First-principles data

formula; symmetry; theory; remark; mixing energy relative to Sc₃Ga₂N₅ and Sc₃Al₂N₅ in the I4/mmm structure [meV atom⁻¹]
Sc3AlGaN5; Cmcm; r2SCANh; doubtful: it includes the strain energy of another functional's geometry; -1.063